Simulation summary

According to DFT-LDA, Hg2Sn2AsSb3 (space group C2) has an energy of formation of -0.01 eV per atom. At the TM level, ZrGe (space group P63/mmc) shows an energy of formation of -0.64 eV per atom. According to r2SCAN meta-GGA, Hf3Zr3PtCu (space group R3) has an energy of formation of -0.26 eV per atom. At the rSCAN level, La3AuN3 (space group P4/mmm) (remark: doubtful: it includes the strain energy of another functional's geometry) shows an energy of formation of -1.38 eV per atom. At the rev-vdW-DF2 level, ZrW2SeS5 (space group Cm) shows an energy of formation of -0.92 eV per atom. At the r2SCAN meta-GGA level, Cu2TlAlSe4 (space group I-42m) shows an energy of formation of -0.53 eV per atom. According to DFT-LDA, ordered Ba0.5Sr0.5AgTeF (space group P4mm) has an energy of formation of -2.13 eV per atom. At the DFT-LDA level, NaBa2O6Br (space group Fm-3m) shows an energy of formation of -1.90 eV per atom. According to r2SCAN+rVV10, Sn5S2Se4Te4 (space group P3m1) has an energy of formation of -0.30 eV per atom. At the SevenNet-0 (machine-learned potential) level, La2Ag3Au (space group Pmm2) shows an energy of formation of -0.45 eV per atom. According to N12, ordered Ba0.5Sr0.25Ca0.25Se0.75S0.25 (space group P1) (remark: doubtful: it includes the strain energy of another functional's geometry) has an energy of formation of -1.87 eV per atom. At the BEEF-vdW level, CaLuCuS3 (space group Cmcm) shows an energy of formation of -1.69 eV per atom. According to rev-vdW-DF2, Ge3Si6C5 (space group R3m) has an energy of formation of 0.56 eV per atom. At the GGA-PBEsol level, ordered Cd0.25Zn0.75S0.75Se0.25 (space group Pmm2) shows an energy of formation of -0.73 eV per atom. According to rev-vdW-DF2, Hf3S4Te2 (space group P3m1) has an energy of formation of -1.41 eV per atom. At the SCAN level, ordered Sn0.2Ge0.8Se (space group C2/m) (remark: doubtful: it includes the strain energy of another functional's geometry) shows an energy of formation of -0.21 eV per atom. According to r2SCAN meta-GGA, Mo2WCo3AlGe2 (space group Pm) has an energy of formation of 0.05 eV per atom. According to MACE-MPA-0 (machine-learned potential), Cs3Ag3As2 (space group R-3m) has an energy of formation of -0.36 eV per atom. At the HSE06 hybrid DFT level, CaAuP (space group I-4m2) shows an energy of formation of -0.83 eV per atom. At the PBEsol+D3(BJ) level, Ga5AlAs4Sb2 (space group P3m1) (remark: doubtful: it includes the strain energy of another functional's geometry) shows an energy of formation of -0.17 eV per atom. According to PET-OMat-S (machine-learned potential), NbSiC2 (space group R3m) has an energy of formation of 0.13 eV per atom. At the MS-B86bl level, Ti3Cu2AgS8 (space group R-3m) (remark: doubtful: it includes the strain energy of another functional's geometry) shows an energy of formation of -0.80 eV per atom. According to AM05, Ni3Cu2 (space group R-3m) (remark: doubtful: it includes the strain energy of another functional's geometry) has an energy of formation of 0.01 eV per atom. According to DFT-LDA, SrAg4Sn (space group F-43m) (remark: doubtful: it includes the strain energy of another functional's geometry) has an energy of formation of -0.27 eV per atom. According to r2SCAN meta-GGA, Sn3Cu2AgS8 (space group R-3m) has an energy of formation of -0.43 eV per atom. At the r2SCAN meta-GGA level, LaY2Co4Sn2 (space group C2/m) shows an energy of formation of -0.33 eV per atom. According to GGA-PBEsol, CsIBr (space group Cm) has an energy of formation of -1.33 eV per atom. According to optB86b-vdW, TiIrRhIn (space group I-4m2) (remark: doubtful: it includes the strain energy of another functional's geometry) has an energy of formation of -0.63 eV per atom. At the rev-vdW-DF2 level, ZrHfGa4 (space group P6/mmm) (remark: doubtful: it includes the strain energy of another functional's geometry) shows an energy of formation of -0.42 eV per atom. According to PET-OMat-S (machine-learned potential), RuRhPtAl (space group F-43m) has an energy of formation of -0.26 eV per atom. According to MACE-MPA-0 (machine-learned potential), RbCdSbCl6 (space group P312) has an energy of formation of -1.35 eV per atom. At the r2SCAN meta-GGA level, PtNi8 (space group I4/mmm) shows an energy of formation of -0.03 eV per atom.